First-principles data

Compound; Space group; Theory; Result
Ca3TeO6 (calcium orthotellurate); P21/c, monoclinic; r2SCAN; "1D u_rms(Ca) at 298 K 0.082 Å; 1D u_rms(Te) at 298 K 0.055 Å; 1D u_rms(O) at 298 K 0.090 Å"
HgZn3Te4; Pmn21; r2SCAN+rVV10; gravimetric heat capacity at constant volume (298 K) 0.213 kJ/(kg K)